Relaxed structures from a DFT study of interstitial O near the interface of SiO2 on 4H-SiC(11-20)

They can include metastable forms and reference structures, such as a clean host or a free molecule. Learned potentials proposed many of the starting structures, and made any amorphous part.

A periodic cell (C80H4O58Si106, charge -1, net moment 1 μB), relaxed in HSE06:
248
Lattice="10.6618 0 0 0 10.0772 0 0.455 0.5969 26.1351" pbc="T T T"
O 8.803 4.893 0.03
H 1.789 4.814 0.081
C 10.114 7.211 0.511
C 2.84 2.066 0.62
C 8.049 2.053 0.588
C 6.411 9.446 0.639
Si 2.815 0.165 0.651
Si 8.097 0.172 0.72
C 4.559 7.058 0.694
Si 6.357 7.559 0.709
C 1.095 9.536 0.75
Si 1.04 2.698 0.77
C 1.039 4.57 0.849
Si 4.564 5.169 0.807
Si 6.302 2.679 0.865
Si 1.2 7.684 0.855
C 6.282 4.542 0.955
Si 9.012 2.64 2.145
Si 9.092 7.653 2.123
Si 5.447 0.104 2.186
Si 0.134 0.151 2.22
Si 3.682 2.644 2.223
C 7.301 7.034 2.244
C 3.676 9.591 2.222
C 9.032 9.574 2.203
C 0.129 2.03 2.257
C 5.436 1.986 2.334
C 3.665 4.533 2.312
Si 1.903 5.174 2.344
Si 3.724 7.697 2.267
Si 7.229 5.159 2.385
C 1.982 7.045 2.37
C 8.91 4.436 2.513
Si 8.141 0.116 3.748
C 8.131 2.004 3.75
C 9.934 7.067 3.741
C 6.365 9.56 3.738
Si 2.8 0.141 3.762
C 2.783 2.029 3.773
Si 6.352 2.629 3.823
Si 1.006 2.65 3.797
Si 4.571 5.161 3.824
Si 9.934 5.174 3.829
C 4.623 7.062 3.79
Si 1.042 7.7 3.819
Si 6.4 7.68 3.771
C 1.027 9.585 3.773
C 1.023 4.533 3.861
C 6.328 4.521 3.89
Si 0.137 0.136 5.307
Si 5.471 0.125 5.29
C 0.127 2.025 5.337
Si 3.683 2.649 5.31
Si 9.017 2.649 5.295
C 7.267 7.061 5.323
Si 3.71 7.691 5.312
Si 9.038 7.686 5.289
C 3.694 9.578 5.303
C 9.025 9.573 5.3
C 5.459 2.015 5.35
C 3.684 4.539 5.357
C 9.024 4.541 5.365
Si 1.916 5.172 5.363
Si 7.249 5.165 5.367
C 1.931 7.069 5.35
C 2.795 2.029 6.85
C 8.129 2.028 6.847
C 4.596 7.067 6.85
C 9.926 7.07 6.843
Si 6.372 7.692 6.845
C 6.36 9.578 6.838
Si 2.804 10.213 6.838
Si 8.135 10.211 6.832
Si 6.353 2.649 6.869
Si 1.02 2.654 6.865
C 1.028 4.542 6.894
C 6.358 4.54 6.897
Si 4.586 5.172 6.871
Si 9.918 5.174 6.876
Si 1.038 7.697 6.864
C 1.027 9.585 6.852
C 5.461 2.031 8.406
C 10.791 2.035 8.409
Si 3.685 2.655 8.379
Si 9.017 2.659 8.383
C 3.696 4.545 8.406
C 9.028 4.547 8.406
Si 1.924 5.178 8.412
Si 7.255 5.177 8.408
C 1.93 7.074 8.4
C 7.262 7.072 8.385
Si 3.705 7.695 8.374
Si 9.035 7.699 8.375
C 3.692 9.583 8.378
C 9.022 9.587 8.376
Si 5.467 10.214 8.374
Si 10.797 10.22 8.383
C 2.79 2.032 9.906
C 8.123 2.038 9.922
Si 1.018 2.664 9.944
Si 6.349 2.661 9.938
C 6.367 4.55 9.945
Si 4.593 5.178 9.93
Si 9.925 5.183 9.924
C 4.602 7.072 9.9
C 9.933 7.078 9.914
Si 1.042 7.705 9.925
Si 6.376 7.701 9.911
C 1.02 9.596 9.924
C 6.354 9.59 9.914
Si 2.797 10.217 9.909
Si 8.13 10.221 9.907
C 1.036 4.552 9.95
Si 3.674 2.659 11.429
C 7.291 7.082 11.44
Si 3.714 7.692 11.422
Si 9.06 7.714 11.448
C 3.686 9.581 11.445
C 9.015 9.6 11.442
Si 5.449 10.23 11.443
C 5.448 2.044 11.478
C 10.777 2.059 11.501
Si 9.007 2.669 11.452
C 3.704 4.541 11.463
C 9.042 4.558 11.456
Si 1.939 5.19 11.476
Si 7.266 5.186 11.465
C 1.94 7.083 11.456
Si 10.789 10.237 11.458
C 2.739 2.018 12.905
C 4.659 7.018 12.893
Si 6.392 7.722 12.945
C 8.086 2.029 12.98
Si 1.023 2.709 13.042
Si 6.334 2.67 13.028
C 1.09 4.608 13.047
C 6.386 4.554 13.017
Si 4.605 5.141 13
Si 9.959 5.216 12.962
C 9.964 7.097 12.992
Si 1.083 7.728 13.003
C 1.007 9.603 12.989
C 6.312 9.612 12.973
Si 2.772 10.217 12.972
Si 8.088 10.209 12.969
Si 3.574 2.584 14.424
Si 8.983 2.721 14.417
Si 3.868 7.674 14.386
C 8.993 9.543 14.447
C 9.043 4.601 14.466
Si 7.292 5.29 14.49
C 2.085 7.202 14.529
C 7.268 7.15 14.495
Si 9.028 7.688 14.513
C 3.724 9.516 14.463
Si 10.699 10.212 14.475
C 5.361 2.031 14.552
C 10.727 2.031 14.554
C 3.732 4.485 14.579
Si 2.002 5.319 14.592
Si 5.452 10.213 14.555
H 8.507 9.924 15.352
H 2.886 2.074 15.625
O 4.766 7.267 15.721
O 5.482 2.679 15.848
O 6.44 4.995 15.85
O 0.97 5.062 15.819
O 9.704 6.911 15.837
O 0.57 9.48 15.826
O 3.068 9.489 15.767
O 6.206 9.466 15.808
O 8.474 2.322 15.937
O 0.355 2.437 15.93
Si 10.024 5.305 15.901
Si 1.793 8.428 15.942
Si 4.998 4.266 15.979
Si 6.3 7.824 15.964
Si 9.714 2.79 16.901
O 9.614 4.405 17.193
O 4.357 4.601 17.397
O 6.931 7.514 17.424
O 1.658 7.703 17.362
O 9.755 2.027 18.28
Si 1.655 8.119 18.925
Si 7.131 8.187 18.904
O 8.517 9.029 18.931
Si 4.465 4.501 18.999
O 5.812 9.09 19.111
O 3.166 8.584 19.177
O 0.489 9.199 19.201
O 6.002 4.457 19.443
O 3.744 3.172 19.474
O 3.734 5.771 19.657
O 4.063 0.738 19.825
Si 9.313 2.251 19.823
O 7.766 2.649 19.907
O 1.379 6.873 19.902
Si 4.421 9.27 19.897
Si 9.733 9.399 19.953
O 7.239 7.15 20.124
O 1.668 2.005 20.42
Si 3.277 1.978 20.43
O 9.548 0.821 20.493
O 10.171 3.389 20.545
Si 6.857 3.759 20.624
Si 2.481 5.973 20.673
O 1.785 4.592 20.988
Si 0.959 3.236 21.241
O 7.716 4.916 21.328
O 9.694 8.543 21.306
O 4.574 8.723 21.4
Si 7.218 6.42 21.573
O 5.94 3.103 21.747
O 3.644 2.062 21.991
O 3.065 6.68 22.007
O 5.703 6.466 22.142
Si 4.441 7.447 22.382
O 8.202 7.051 22.682
Si 5.042 2.228 22.753
O 0.962 2.974 22.785
Si 9.007 8.445 22.76
O 5.742 0.803 23.019
O 7.927 9.585 23.115
O 4.459 7.943 23.913
O 10.201 8.476 23.854
Si 7.047 0.574 23.951
O 7.768 1.999 24.043
O 9.751 3.622 23.989
O 4.79 2.937 24.161
Si 0.748 3.821 24.204
O 2.447 4.015 24.341
O 0.537 5.518 24.512
O 7.494 4.559 24.585
Si 8.488 3.224 24.807
Si 3.741 3.649 25.158
Si 10.367 9.12 25.322
Si 4.013 8.367 25.395
O 6.421 10.262 25.415
O 7.466 7.336 25.535
O 3.887 9.996 25.522
O 0.987 10.13 25.538
O 9.135 10.15 25.501
O 0.674 2.869 25.597
O 4.399 5.082 25.61
Si 7.733 5.717 25.686
O 2.516 7.777 25.683
H 5.994 2.809 25.85
Si 10.79 6.009 25.999

A periodic cell (C80H4O58Si106, charge -2), relaxed in HSE06:
248
Lattice="10.6618 0 0 0 10.0772 0 0.455 0.5969 26.1351" pbc="T T T"
H 1.811 4.792 0.066
C 10.104 7.193 0.515
C 2.836 2.051 0.622
C 8.051 2.058 0.583
C 6.408 9.442 0.638
Si 2.806 0.152 0.656
Si 8.097 0.176 0.724
C 4.546 7.046 0.702
Si 6.345 7.55 0.71
Si 1.032 2.69 0.774
C 1.058 4.557 0.83
Si 4.571 5.153 0.814
C 1.087 9.522 0.755
Si 6.306 2.677 0.863
C 6.293 4.538 0.947
Si 1.186 7.666 0.859
Si 9.086 7.62 2.124
Si 0.119 0.148 2.222
Si 5.444 0.098 2.184
Si 3.682 2.634 2.224
Si 9.014 2.722 2.152
C 7.289 7.027 2.239
C 3.671 9.58 2.225
C 9.027 9.558 2.202
C 0.122 2.024 2.259
C 5.435 1.979 2.335
C 3.661 4.522 2.313
Si 1.891 5.158 2.342
Si 3.712 7.684 2.272
C 8.982 4.501 2.404
Si 7.305 5.133 2.37
C 1.971 7.032 2.374
Si 8.136 0.114 3.741
C 8.128 1.991 3.746
C 6.36 9.548 3.737
Si 2.792 0.131 3.759
C 2.779 2.018 3.775
Si 0.999 2.646 3.79
Si 6.359 2.627 3.817
Si 4.58 5.148 3.818
Si 9.89 5.139 3.78
C 4.616 7.051 3.792
C 9.924 7.055 3.751
Si 1.023 7.685 3.818
Si 6.396 7.667 3.76
C 1.02 9.575 3.774
C 1.012 4.523 3.861
C 6.33 4.517 3.874
Si 0.128 0.129 5.301
C 0.121 2.017 5.337
C 5.455 2.007 5.349
Si 3.68 2.642 5.303
Si 9.009 2.649 5.282
C 7.261 7.051 5.321
Si 3.702 7.68 5.306
Si 9.033 7.675 5.281
C 3.689 9.569 5.304
C 9.018 9.564 5.301
Si 5.468 10.195 5.281
C 3.678 4.531 5.355
C 9.025 4.535 5.378
Si 1.905 5.16 5.352
Si 7.253 5.151 5.352
C 1.924 7.059 5.351
C 2.789 2.02 6.849
C 8.124 2.02 6.848
C 9.92 7.061 6.847
Si 6.367 7.681 6.834
C 6.354 9.569 6.836
Si 2.798 10.205 6.831
Si 8.13 10.204 6.823
Si 1.013 2.647 6.856
Si 6.349 2.642 6.861
C 1.023 4.534 6.896
C 6.353 4.531 6.894
Si 4.582 5.162 6.862
Si 9.91 5.163 6.868
C 4.591 7.058 6.85
Si 1.03 7.687 6.858
C 1.021 9.576 6.852
C 5.456 2.022 8.405
C 10.785 2.027 8.408
Si 3.68 2.647 8.372
Si 9.011 2.652 8.376
C 3.691 4.536 8.406
C 9.023 4.54 8.413
Si 1.918 5.169 8.404
Si 7.251 5.168 8.399
C 1.925 7.066 8.401
C 7.257 7.063 8.384
Si 3.7 7.686 8.367
Si 9.031 7.69 8.368
C 3.687 9.574 8.377
C 9.016 9.579 8.376
Si 5.463 10.206 8.365
Si 10.791 10.212 8.376
C 2.785 2.023 9.905
C 8.117 2.03 9.922
Si 1.012 2.656 9.937
Si 6.343 2.652 9.931
C 6.362 4.542 9.944
Si 4.588 5.169 9.923
Si 9.919 5.175 9.92
C 4.597 7.063 9.9
C 9.928 7.07 9.916
Si 1.036 7.696 9.919
Si 6.372 7.692 9.903
C 1.015 9.588 9.924
C 6.349 9.582 9.913
Si 2.792 10.209 9.902
Si 8.124 10.213 9.9
C 1.032 4.544 9.95
Si 3.668 2.651 11.423
Si 9.001 2.661 11.447
C 7.286 7.074 11.439
Si 3.709 7.683 11.416
Si 9.055 7.706 11.443
C 3.68 9.573 11.444
C 9.009 9.592 11.441
Si 5.444 10.221 11.436
C 5.442 2.036 11.477
C 10.771 2.051 11.501
C 3.698 4.533 11.461
C 9.037 4.55 11.457
Si 1.933 5.181 11.47
Si 7.261 5.178 11.459
C 1.935 7.075 11.456
Si 10.783 10.229 11.452
C 2.733 2.01 12.903
C 4.654 7.01 12.892
Si 6.387 7.713 12.941
C 8.079 2.021 12.979
Si 1.016 2.701 13.037
Si 6.327 2.662 13.022
C 6.38 4.545 13.016
C 1.084 4.6 13.046
Si 4.6 5.133 12.995
Si 9.953 5.207 12.958
C 9.959 7.089 12.992
Si 1.078 7.72 12.998
C 1.002 9.595 12.987
C 6.307 9.603 12.97
Si 2.767 10.208 12.966
Si 8.084 10.201 12.964
Si 3.568 2.576 14.419
Si 8.977 2.713 14.412
Si 3.863 7.666 14.382
C 8.987 9.535 14.445
C 5.355 2.023 14.548
C 9.037 4.593 14.465
Si 7.285 5.282 14.487
C 7.262 7.142 14.494
C 2.08 7.194 14.527
Si 9.023 7.679 14.509
C 3.718 9.508 14.459
Si 5.446 10.205 14.548
Si 10.693 10.203 14.471
C 10.72 2.022 14.552
C 3.726 4.477 14.577
Si 1.996 5.31 14.588
H 8.502 9.917 15.349
H 2.884 2.069 15.623
O 4.761 7.262 15.721
O 5.481 2.67 15.844
O 6.433 4.989 15.849
O 0.965 5.054 15.817
O 9.698 6.903 15.836
O 0.564 9.472 15.823
O 3.062 9.483 15.764
O 6.2 9.46 15.805
O 8.468 2.315 15.933
O 0.348 2.427 15.929
Si 10.018 5.296 15.897
Si 1.788 8.42 15.938
Si 4.992 4.255 15.976
Si 6.295 7.818 15.962
Si 9.707 2.781 16.899
O 9.61 4.396 17.191
O 4.349 4.582 17.396
O 6.928 7.512 17.423
O 1.655 7.696 17.358
O 9.742 2.016 18.276
Si 1.657 8.102 18.925
Si 7.129 8.178 18.907
O 8.517 9.017 18.935
Si 4.467 4.482 18.999
O 5.811 9.082 19.114
O 3.169 8.563 19.174
O 0.489 9.18 19.204
O 6.008 4.438 19.427
O 3.748 3.155 19.48
O 3.74 5.754 19.657
O 4.05 0.722 19.812
Si 9.313 2.24 19.824
O 7.765 2.632 19.917
O 1.382 6.851 19.893
Si 4.418 9.258 19.901
Si 9.734 9.384 19.961
O 7.236 7.136 20.12
O 1.668 1.994 20.42
Si 3.277 1.963 20.437
O 9.557 0.811 20.489
O 10.177 3.383 20.527
Si 6.851 3.746 20.625
Si 2.486 5.958 20.674
O 1.791 4.576 20.984
Si 0.957 3.224 21.245
O 7.71 4.906 21.32
O 9.694 8.529 21.311
O 4.569 8.716 21.403
Si 7.215 6.41 21.576
O 5.917 3.1 21.735
O 3.648 2.029 21.994
O 3.065 6.674 22.001
O 5.699 6.462 22.139
Si 4.438 7.441 22.393
O 8.205 7.037 22.676
Si 5.046 2.214 22.762
O 0.945 2.959 22.783
Si 9.009 8.433 22.772
O 5.764 0.797 23.008
O 7.924 9.57 23.109
O 4.45 7.936 23.918
O 10.201 8.469 23.857
Si 7.064 0.574 23.958
O 7.799 1.99 24.023
O 9.746 3.643 23.979
O 4.801 2.918 24.165
Si 0.751 3.824 24.21
O 2.465 3.959 24.313
O 0.604 5.507 24.522
O 7.419 4.522 24.552
Si 8.482 3.239 24.803
Si 3.745 3.628 25.166
Si 10.357 9.104 25.337
Si 4.004 8.355 25.409
O 6.42 10.275 25.413
O 7.401 7.335 25.506
O 3.884 9.985 25.525
O 0.975 10.12 25.544
O 9.123 10.135 25.501
O 0.671 2.864 25.593
O 4.402 5.065 25.612
Si 7.684 5.71 25.631
O 2.506 7.771 25.683
H 5.979 2.789 25.869
O 9.23 5.511 25.927
Si 10.77 5.978 26.014

A periodic cell (C80H4O58Si106, charge +1, net moment 1 μB), relaxed in HSE06:
248
Lattice="10.6618 0 0 0 10.0772 0 0.455 0.5969 26.1351" pbc="T T T"
Si 10.165 5.604 0.173
Si 2.841 0.215 0.635
C 2.843 2.129 0.598
C 8.102 2.105 0.581
C 10.119 7.371 0.646
C 6.436 9.521 0.633
Si 8.121 0.224 0.742
C 1.015 4.611 0.673
Si 4.608 5.216 0.707
C 4.573 7.107 0.66
Si 6.372 7.626 0.702
C 1.122 9.609 0.739
Si 1.03 2.691 0.764
Si 6.342 2.772 0.786
C 6.366 4.64 0.834
Si 1.224 7.776 0.878
O 8.986 4.906 1.062
Si 0.139 0.204 2.218
Si 5.463 0.168 2.17
Si 8.973 2.637 2.216
Si 3.704 2.704 2.192
C 3.677 4.587 2.233
Si 3.736 7.738 2.247
Si 9.067 7.76 2.191
C 3.691 9.643 2.205
C 9.029 9.656 2.241
C 0.115 2.092 2.262
C 5.464 2.059 2.273
Si 1.901 5.214 2.256
C 7.285 7.095 2.263
C 8.841 4.488 2.412
Si 7.125 5.214 2.404
C 1.99 7.081 2.361
Si 2.804 0.187 3.747
C 2.788 2.08 3.743
C 6.351 9.614 3.739
Si 8.122 0.164 3.779
C 8.103 2.039 3.781
Si 1.008 2.701 3.79
Si 6.328 2.675 3.809
C 1.004 4.585 3.79
Si 4.528 5.212 3.8
Si 9.896 5.221 3.793
C 4.608 7.11 3.782
C 9.922 7.114 3.754
Si 1.038 7.739 3.812
Si 6.38 7.735 3.78
C 1.029 9.629 3.761
C 6.266 4.564 3.889
Si 0.131 0.176 5.302
Si 5.455 0.169 5.29
C 0.12 2.069 5.325
C 5.44 2.057 5.337
Si 3.667 2.692 5.296
Si 9.005 2.687 5.303
C 3.649 4.582 5.333
C 8.998 4.578 5.323
Si 1.888 5.217 5.328
C 1.914 7.111 5.344
C 7.251 7.105 5.324
Si 3.692 7.735 5.305
Si 9.023 7.726 5.301
C 3.681 9.622 5.297
C 9.018 9.612 5.311
Si 7.219 5.21 5.353
Si 2.79 0.174 6.833
Si 8.123 0.171 6.839
C 2.78 2.068 6.839
C 4.578 7.107 6.843
C 9.909 7.105 6.846
Si 6.354 7.731 6.845
C 1.014 9.623 6.85
C 6.346 9.618 6.838
C 8.115 2.067 6.851
Si 1.005 2.693 6.858
Si 6.337 2.689 6.858
C 1.003 4.581 6.867
C 6.337 4.578 6.884
Si 4.562 5.213 6.852
Si 9.895 5.211 6.852
Si 1.021 7.734 6.86
C 5.445 2.066 8.4
C 10.775 2.072 8.406
Si 3.667 2.692 8.368
Si 9.002 2.695 8.382
C 3.676 4.581 8.393
C 9.008 4.583 8.392
Si 1.902 5.215 8.392
Si 7.235 5.215 8.395
C 1.913 7.11 8.396
C 7.245 7.108 8.385
Si 3.688 7.732 8.368
Si 9.019 7.733 8.376
C 3.678 9.62 8.379
C 9.009 9.622 8.383
Si 5.453 10.249 8.373
Si 10.784 10.255 8.382
C 2.772 2.065 9.902
C 8.108 2.071 9.929
Si 0.999 2.699 9.939
Si 6.337 2.696 9.922
C 1.019 4.585 9.94
C 6.349 4.582 9.939
Si 4.574 5.215 9.916
Si 9.908 5.217 9.911
C 4.586 7.106 9.899
C 9.918 7.111 9.916
Si 1.026 7.738 9.921
Si 6.361 7.733 9.908
C 1.007 9.63 9.929
C 6.341 9.623 9.921
Si 2.783 10.249 9.909
Si 8.118 10.251 9.911
Si 3.652 2.696 11.413
Si 7.255 5.218 11.449
C 7.278 7.111 11.442
Si 3.698 7.723 11.419
Si 9.051 7.743 11.45
Si 5.437 10.251 11.446
C 5.424 2.069 11.475
C 10.761 2.09 11.514
Si 8.991 2.703 11.453
C 3.688 4.575 11.459
C 9.027 4.587 11.454
Si 1.92 5.224 11.464
C 1.926 7.116 11.456
C 3.673 9.614 11.455
C 9.004 9.631 11.451
Si 10.779 10.266 11.465
C 2.733 2.049 12.905
C 4.648 7.053 12.896
Si 6.387 7.739 12.95
C 8.057 2.051 13.008
Si 6.325 2.714 12.965
C 1.08 4.638 13.044
C 6.365 4.575 13.017
Si 4.591 5.181 12.985
Si 9.948 5.246 12.96
C 9.955 7.126 12.996
Si 1.073 7.761 13.001
C 1 9.636 13.004
C 6.308 9.634 12.984
Si 2.765 10.245 12.981
Si 8.088 10.228 12.98
Si 0.999 2.742 13.054
Si 3.519 2.652 14.411
Si 8.972 2.746 14.443
Si 3.871 7.696 14.4
C 9.038 4.623 14.468
Si 7.295 5.304 14.484
C 2.085 7.239 14.526
C 7.26 7.159 14.501
Si 9.023 7.71 14.519
C 3.716 9.562 14.499
C 8.987 9.566 14.463
Si 10.696 10.231 14.502
C 5.354 2.029 14.64
C 10.717 2.053 14.581
C 3.724 4.521 14.584
Si 1.979 5.36 14.585
Si 5.488 10.191 14.581
H 8.502 9.943 15.37
H 2.892 2.106 15.63
O 4.766 7.265 15.731
O 5.495 2.679 15.83
O 6.442 4.963 15.841
O 0.962 5.087 15.814
O 9.702 6.939 15.84
O 3.067 9.508 15.788
O 6.217 9.453 15.84
Si 10.016 5.334 15.908
O 0.571 9.491 15.852
O 8.456 2.359 15.963
O 0.333 2.463 15.959
Si 4.968 4.334 15.986
Si 6.309 7.807 15.987
Si 1.786 8.432 15.966
Si 9.694 2.829 16.938
O 9.603 4.447 17.203
O 1.675 7.632 17.344
O 4.365 4.587 17.427
O 6.946 7.469 17.432
O 9.716 2.097 18.332
Si 7.173 8.127 18.922
O 8.603 8.897 18.939
Si 4.56 4.307 19.014
Si 1.726 7.831 18.953
O 5.856 9.048 19.122
O 3.298 8.091 19.21
O 4.015 2.844 19.301
O 0.616 8.953 19.311
O 6.12 4.373 19.383
O 3.761 10.475 19.618
O 1.401 6.521 19.849
Si 9.335 2.153 19.903
O 3.732 5.37 19.861
Si 4.418 9.05 19.854
Si 9.825 9.241 19.972
O 7.791 2.524 20.111
O 7.224 7.102 20.152
Si 3.327 1.77 20.263
O 1.738 2.015 20.253
O 9.674 0.691 20.436
O 10.199 3.23 20.727
Si 6.897 3.739 20.662
Si 2.472 5.744 20.799
Si 1.019 3.005 21.309
O 1.769 4.43 21.392
O 7.753 4.903 21.358
O 9.72 8.438 21.352
O 4.607 8.673 21.406
Si 7.212 6.398 21.613
O 3.742 1.817 21.815
O 5.849 3.237 21.755
O 3.049 6.637 22.021
O 5.69 6.407 22.174
Si 4.435 7.403 22.391
Si 5.029 2.223 22.684
O 8.151 7.067 22.736
O 1.042 2.318 22.781
Si 9.028 8.42 22.805
O 5.895 0.923 23.02
O 7.999 9.614 23.135
O 4.43 7.944 23.907
O 10.236 8.505 23.884
Si 7.19 0.666 23.951
O 8.039 2.046 23.972
O 4.577 2.931 24.049
O 10.061 3.707 24.098
Si 0.895 3.12 24.173
O 2.257 4.014 24.334
O 7.721 4.566 24.625
Si 8.68 3.253 24.821
O 9.635 6.082 25.031
Si 3.673 3.691 25.127
Si 10.382 9.153 25.347
Si 4.006 8.407 25.381
O 6.5 10.439 25.411
O 4.341 5.124 25.527
O 3.914 10.041 25.505
O 1.057 10.091 25.513
O 9.194 10.23 25.526
Si 8.039 5.861 25.595
O 7.562 7.455 25.564
O 0.796 2.477 25.657
O 2.506 7.821 25.698
H 6.024 2.9 25.769
H 2.214 5.496 26.062
